r²SCAN with a full core hole predicts that an O atom (neighbours Ga at 1.89 Å (which has 5 O), In at 2.08 Å (6 O), In at 2.20 Å (6 O)) in a-InGaZnO4 at a low density of 5.53 g/cm³ (defect-free, quenched sample 1, 1 eV broadening, energy scale calibrated to ZnO's measured peak) (remark: not checked against measurements; a learned potential made the glass) has an oxygen K-edge photoabsorption cross section at peak 1 of 3 of 0.94 Mb, a cross section at the 2nd of 3 maxima in the O K-edge NEXAFS of 0.55 Mb and a σ_peak (O K-edge XAS, peak 3 of 3) of 0.45 Mb.